transition-state theory on optB88-vdW//r2SCAN+rVV10 gives the reaction Ru(tmm)(CO)3 → Ru(tmm)(CO)2* + CO* (Ru(tmm)(CO)3 = tricarbonyl(trimethylenemethane)ruthenium) at a full inhibitor layer of phenylphosphonic acid (bound by PhPO3H2 → PC6H6O3* + ½ H2; 4.5 per nm²), less one molecule per cell, on clean (100) surface of TiN (surface cell area 1.78 nm², p = 10 Pa) (remark: not checked against measurements; a higher saddle may lie on the way; from a constrained structure, not a true saddle; with estimated vibrations) an Arrhenius E$_{a}$ of the reaction from the adsorbed state at 250 °C of 2.70 eV, a log k (base 10, k in s⁻¹) for the surface reaction from the adsorbed state at 250 °C of -14.7, a base-10 logarithm of the reverse rate coefficient in s⁻¹ at 250 °C of -9.7 and a log10 of the reaction probability per surface collision at 250 °C of -26.3.
transition-state theory on optB88-vdW//r2SCAN+rVV10 gives the reaction O-H* + ZnEt2 → O-ZnEt* + C2H6 (ZnEt2 = diethylzinc) on amorphous HfO2 with 6.7 OH per nm² (1.19 nm² cell, gas at 10 Pa) (remark: r2SCAN+rVV10 missed its lab check on sticking probabilities; one patch of a glass that a learned potential made) an Arrhenius E$_{a}$ of the reaction from the adsorbed state at 250 °C of 0.60 eV, a log k (base 10, k in s⁻¹) for the surface reaction from the adsorbed state at 250 °C of 6.2, a base-10 logarithm of the reverse rate coefficient in s⁻¹ at 250 °C of -3.5 and a log10 of the reaction probability per surface collision at 250 °C of -2.2.
transition-state theory on r2SCAN+rVV10 predicts that tetrakis(dimethylamido)hafnium adsorbed on H/Ru(0001) (θ = 1 ML, fcc hollows) (surface cell area 1.01 nm², p = 10 Pa) (remark: not checked against measurements; another reaction may be faster) has a log10(equilibrium coverage) of the molecularly adsorbed species at 250 °C, as a fraction of sites and with reactions neglected of -5.8.
transition-state theory on rev-vdW-DF2//r2SCAN+rVV10 predicts that tris(acetylacetonato)rhodium adsorbed on NH$_{2}$/NH-terminated amorphous Si$_{3}$N$_{4}$ (4.3 NH$_{2}$/nm², 4.3 NH/nm²) (slab cell with a surface area of 2.33 nm²) (remark: not checked against measurements; one patch of a glass that a learned potential made; the slab has a lower form) has an Arrhenius desorption activation energy of the intact molecule at 250 °C of 0.82 eV, a log10 of the rate coefficient for molecular desorption in s⁻¹ at 150 °C of 9.6, a log10 of the rate coefficient for molecular desorption in s⁻¹ at 250 °C of 11.5 and a log10 of the rate coefficient for molecular desorption in s⁻¹ at 350 °C of 12.7.
transition-state theory on rev-vdW-DF2//r2SCAN+rVV10 gives the reaction C4H9S* → C4H9* + S* at a full inhibitor layer of butanethiol (bound by BuSH → C4H9S* + ½ H2; 5.9 per nm²) on clean Cu(100) (slab cell with a surface area of 1.01 nm²) (remark: r2SCAN+rVV10 missed its lab check on layers' densities and losses; with estimated vibrations) an Arrhenius activation energy of the forward reaction at 250 °C of 0.85 eV, a 250 °C rate constant in the forward direction, as log10(k/s⁻¹) of 5.3 and a log10 of forward reaction events per site per second at 250 °C, disregarding the reverse reaction of 5.3.
transition-state theory on rev-vdW-DF2//r2SCAN+rVV10 predicts that the reaction [C4H9O3P]* + MoO2Cl2 → Cl* + [C4H9O3P]MoO2Cl* at a full inhibitor layer of butylphosphonic acid (bound by BuPO3H2 → PC4H10O3* + H*; 2.8 per nm²), less one molecule per cell, on OH-terminated wz-CoO(0001), 5.7 bridge-bonded OH per nm², a model for cobalt's native oxide (surface cell area 1.40 nm², p = 10 Pa) (remark: not checked against measurements; other bonds change too; the product can fall back, so it assumes a further step that takes 1 s; this method nearly closes the oxide's gap; with estimated vibrations) has a log10(net TOF / s⁻¹) at 250 °C, without competing reactions of -3.9, a log10(net TOF / s⁻¹) at 400 °C, without competing reactions of -3.4 and a log10(net TOF / s⁻¹) at 550 °C, without competing reactions of -5.0.
transition-state theory on HSE06-D3(BJ)//r2SCAN+rVV10 gives the reaction Cl* + Si3H8 → SiH3* + SiH2(SiH3)Cl on Cl-covered Si$_{0.5}$Ge$_{0.5}$(100)-(2×1) in which both atoms of every dimer carry one Cl each (surface cell area 1.22 nm², p = 10 Pa) (remark: r2SCAN+rVV10 missed its lab check on sticking probabilities; a lower path may exist; one random arrangement of the alloy; with estimated vibrations) a log10(net TOF / s⁻¹) at 150 °C, without competing reactions of -18.8, a log10(net TOF / s⁻¹) at 250 °C, without competing reactions of -15.5, a log10(net TOF / s⁻¹) at 350 °C, without competing reactions of -13.2 and a log10(net TOF / s⁻¹) at 450 °C, without competing reactions of -11.5.
ωB97M-V//r2SCAN+rVV10 predicts that the reaction Si-H* + Hf(NEtMe)4 → Si-Hf(NEtMe)3* + HNEtMe (Hf(NEtMe)4 = tetrakis(ethylmethylamido)hafnium) on dimerized Si(100)-(2×1) slab bearing one OH per dimer along one side of the row and one H per dimer along the other (slab cell with a surface area of 1.18 nm²) (remark: not checked against measurements) has an adsorbed-product state energy with respect to the isolated reactants of -0.63 eV, a reaction energy between isolated reactants and isolated products of -0.22 eV and a product desorption energy of 0.41 eV.
rev-vdW-DF2//r2SCAN+rVV10 gives the reaction C4H7O* → C4H6O + H* at a full inhibitor layer of butanal (bound by butanal → C4H7O* + ½ H2; 5.4 per nm²) on clean Pt(111) (slab cell with a surface area of 1.67 nm²) (remark: r2SCAN+rVV10 missed its lab check on layers' densities and losses; other bonds change too; the reference surface relaxed to a lower form) a reaction energy including product desorption of 1.92 eV and a product desorption energy of 1.54 eV.
r2SCAN+rVV10 predicts that the reaction Hf(NEtMe)4 → C12H31HfN4* + H* (by C-H scission; Hf(NEtMe)4 = tetrakis(ethylmethylamido)hafnium) at a full inhibitor layer of aniline (bound by aniline → C6H6N* + ½ H2; 2.7 per nm²) on clean W(110) (slab cell with a surface area of 1.48 nm²) has a reacting C-H distance at the transition state of 1.79 Å, a reacting H-W distance at the transition state of 2.06 Å and a reacting C-W distance at the transition state of 3.48 Å.
optB88-vdW//r2SCAN+rVV10 predicts that the reaction Ta(NtBu)(NMe2)3 → C10H26N4Ta* + H* (by C-H scission; Ta(NtBu)(NMe2)3 = (tert-butylimido)tris(dimethylamido)tantalum) at a full inhibitor layer of aniline (bound by aniline → C6H6N* + ½ H2; 2.6 per nm²) on bare Mo(110) (1.54 nm² cell) (remark: not checked against measurements; other bonds change too) has an adsorbed-product state energy with respect to the isolated reactants of -0.97 eV.
r2SCAN+rVV10 gives the reaction Mo(NMe2)3* + H2 → MoH(NMe2)2* + HNMe2 (with further changes of bonds) on hydroxylated monoclinic ZrO2(-111), with 4.5 bridging OH per nm², carrying the product of O-H* + Mo(NMe2)4 → O-Mo(NMe2)3* + HNMe2 (slab cell with a surface area of 1.33 nm²) (remark: not checked against measurements; a barrierless path may exist; a bond of the adsorbed molecule is much longer than in the gas; includes a rearrangement of the surface; the precursor's own reaction is doubtful) an activation energy from the adsorbed state of 0.92 eV.
transition-state theory on rev-vdW-DF2//r2SCAN+rVV10 predicts that (cyclopentadienyl)indium adsorbed on a full inhibitor layer of (dimethylamino)trimethylsilane (bound by SiMe3(NMe2) + H* → SiC3H9* + C2H7N; 2.7 per nm²) on amorphous Al2O3 with 7.2 OH per nm² (1.11 nm² cell) (remark: not checked against measurements; one patch of a glass that a learned potential made; the slab has a lower form; with estimated vibrations) has an Arrhenius desorption activation energy of the intact molecule at 250 °C of 0.35 eV, a log10 of the rate coefficient for molecular desorption in s⁻¹ at 150 °C of 11.9 and a log10 of the rate coefficient for molecular desorption in s⁻¹ at 250 °C of 12.8.
HSE06-D3(BJ)//r2SCAN+rVV10 gives the reaction [C4H12NSi]* + Ru(tmm)(CO)3 → [C4H12NSi]Ru(tmm)(CO)2* + CO (Ru(tmm)(CO)3 = tricarbonyl(trimethylenemethane)ruthenium) at a full inhibitor layer of bis(dimethylamino)dimethylsilane (bound by SiMe2(NMe2)2 + H* → SiC4H12N* + C2H7N; 2.0 per nm²), less one molecule per cell, on amorphous MoO$_{3}$ with 4.1 × 10¹⁴ OH/cm² (model of Mo native oxide) (slab cell with a surface area of 1.46 nm²) (remark: not checked against measurements; from a constrained structure, not a true saddle; its electronic state is in doubt; one patch of a glass that a learned potential made) a transition-state energy relative to the separated reactants of 0.78 eV and an activation energy from the adsorbed state of 1.75 eV.
transition-state theory on r2SCAN+rVV10 predicts that the reaction O-H* + Si(OH)(OtBu)3 → O-Si(OH)(OtBu)2* + tBuOH (Si(OH)(OtBu)3 = tris(tert-butoxy)(hydroxy)silane) at a full inhibitor layer of (dimethylamino)trimethylsilane (bound by SiMe3(NMe2) + H* → SiC3H9* + C2H7N; 0.7 per nm²) on methylated amorphous SiO2 (a model of SiOCH), with 2.8 Si-CH3 and 1.4 OH per nm² (1.45 nm² cell, gas at 10 Pa) (remark: not checked against measurements; one patch of a glass that a learned potential made; the slab may have a lower form; with estimated vibrations) has a lg(A/s⁻¹) for the forward reaction of the adsorbed reactant, T = 250 °C of 11.5 and a log k (base 10, k in s⁻¹) for the surface reaction from the adsorbed state at 250 °C of -7.7.
RPBE//r2SCAN+rVV10 gives the reaction Hf(MeCp)2Me2 → Hf(MeCp)2Me* + Me* (Hf(MeCp)2Me2 = dimethylbis(methylcyclopentadienyl)hafnium) on bare C54-TiSi2(001) (1.57 nm² cell) (remark: r2SCAN+rVV10 missed its lab check on barriers; its electronic state is in doubt; the saddle may be that of another motion; the slab has a lower form) a transition-state energy relative to the separated reactants of 1.17 eV.
transition-state theory on r2SCAN+rVV10 gives the reaction O-H* + MoO2(acac)2 → O-MoO2(acac)* + Hacac (MoO2(acac)2 = bis(acetylacetonato)dioxomolybdenum) on Cu$_{2}$O(100) slab with 5.6 bridge-bonded OH per nm² (native Cu oxide model) (surface cell area 1.43 nm², p = 10 Pa) (remark: this method missed its lab check on sticking probabilities; a lower path may exist; crowded by its periodic images; the saddle covers only part of the step) an Arrhenius E$_{a}$ of the reaction from the adsorbed state at 250 °C of 0.72 eV, a lg(A/s⁻¹) for the forward reaction of the adsorbed reactant, T = 250 °C of 12.9, a log k (base 10, k in s⁻¹) for the surface reaction from the adsorbed state at 250 °C of 6.0 and a log10 of the reaction probability per surface collision at 250 °C of -0.1.
transition-state theory on optB88-vdW//r2SCAN+rVV10 (no better than guessing on published processes) predicts that the initial uptake of Mo(CO)6 with no inhibitor on pristine Mo(110) against GaN(0001) whose top-layer Ga atoms carry OH (75%) or H$_{2}$O (25%) (precursor supplied at 10 Pa) (remark: r2SCAN+rVV10 missed its lab check on sticking probabilities; first steps on ideal surfaces, not a film's selectivity; the slab has a lower form; this approach missed its lab check on selectivity; uptake on Mo(110) may be too high) has a log10 of the ratio of the uptake rate on Mo(110) to that on GaN at 150 °C of 15.0, a log10 of the ratio of the uptake rate on Mo(110) to that on GaN at 250 °C of 12.9 and a log10 of the ratio of the uptake rate on Mo(110) to that on GaN at 350 °C of 11.5.
transition-state theory on optB88-vdW//r2SCAN+rVV10 gives tetrakis(dimethylamido)hafnium adsorbed on clean Rh(111) (slab cell with a surface area of 0.99 nm²) (remark: not checked against measurements; crowded by its periodic images; its electronic state is in doubt; r2SCAN+rVV10's magnetism here may be an artefact) an Arrhenius desorption activation energy of the intact molecule at 250 °C of 3.29 eV, a log10 of the rate coefficient for molecular desorption in s⁻¹ at 150 °C of -15.6, a log10 of the rate coefficient for molecular desorption in s⁻¹ at 250 °C of -8.1, a log10 of the rate coefficient for molecular desorption in s⁻¹ at 350 °C of -3.0 and a log10 of the rate coefficient for molecular desorption in s⁻¹ at 450 °C of 0.6.
transition-state theory on optB88-vdW//r2SCAN+rVV10 predicts that the reaction MoO2Br2 → MoO2Br* + Br* on bare cubic TaN(100), distorted (surface cell area 1.54 nm², p = 10 Pa) (remark: r2SCAN+rVV10 missed its lab check on sticking probabilities; a structure isn't fully relaxed; its electronic state is in doubt; other bonds change too; the ideal slab's distortion is peculiar to this cell; the product can fall back, so it assumes a further step that takes 1 s) has a log10(net TOF / s⁻¹) at 150 °C, without competing reactions of -2.8, a log10(net TOF / s⁻¹) at 250 °C, without competing reactions of -2.1, a log10(net TOF / s⁻¹) at 350 °C, without competing reactions of -1.7 and a log10(net TOF / s⁻¹) at 450 °C, without competing reactions of -1.4.
transition-state theory on optB88-vdW//r2SCAN+rVV10 predicts that the reaction MoO2(acac)* + H2 → MoHO2* + Hacac on amorphous TiO$_{2}$ with 4.1 OH per nm² after the reaction O-H* + MoO$_{2}$(acac)2 → O-MoO$_{2}$(acac)* + Hacac (surface cell area 1.46 nm², p = 10 Pa) (remark: not checked against measurements; one patch of a glass that a learned potential made; the precursor's own reaction is doubtful) has an Arrhenius activation energy for product desorption into the gas phase at 250 °C of 1.29 eV and a log10 k in s⁻¹ for the product desorption step at 250 °C of 5.7.
transition-state theory on r2SCAN+rVV10 gives MoF6 adsorbed on OH-terminated hexagonal La$_{2}$O$_{3}$(0001) at a coverage of 10.0 OH nm⁻² (surface cell area 1.20 nm², p = 10 Pa) (remark: not checked against measurements; includes a surface proton's move; the slab has a lower form; the surface has many forms, and lower ones may exist) a log10(equilibrium coverage) of the molecularly adsorbed species at 250 °C, as a fraction of sites and with reactions neglected of 0.0.
transition-state theory on optB88-vdW//r2SCAN+rVV10 gives the reaction Hf(NMe2)4 → C8H23HfN4* + H* (by C-H scission; Hf(NMe2)4 = tetrakis(dimethylamido)hafnium) at a full inhibitor layer of aniline (bound by aniline → aniline*; 1.3 per nm²), less one molecule per cell, on bare Ir(111) (1.59 nm² cell, gas at 10 Pa) (remark: not checked against measurements; assumes that the H is carried off; with estimated vibrations) a log10(net TOF / s⁻¹) at 150 °C, without competing reactions of 4.1, a log10(net TOF / s⁻¹) at 250 °C, without competing reactions of 4.1 and a log10(net TOF / s⁻¹) at 350 °C, without competing reactions of 4.0.
transition-state theory on rev-vdW-DF2//r2SCAN+rVV10 gives MoCl5 adsorbed on a full inhibitor layer of butanethiol (bound by BuSH → C4H9S* + H*; 4.4 per nm²), less one molecule per cell, on clean NiSi(010) facet (space group No. 62 in the Pnma setting, shortest lattice vector b) (slab cell with a surface area of 1.13 nm²) (remark: not checked against measurements; the reference layer relaxed to a lower form; the slab has a lower form; with estimated vibrations) an Arrhenius desorption activation energy of the intact molecule at 400 °C of 1.42 eV, a log10 of the rate coefficient for molecular desorption in s⁻¹ at 250 °C of 3.8, a log10 of the rate coefficient for molecular desorption in s⁻¹ at 400 °C of 6.9 and a log10 of the rate coefficient for molecular desorption in s⁻¹ at 550 °C of 8.8.